First-principles data

r²SCAN gives La2Ru2Ge in C2/c a resistivity × MFP, worst axis of 65.8 ×10⁻¹⁶ Ω m².
r²SCAN gives CaYRhAg in P4mm, No. 99 a resistivity × MFP, worst axis of 12.8 ×10⁻¹⁶ Ω m².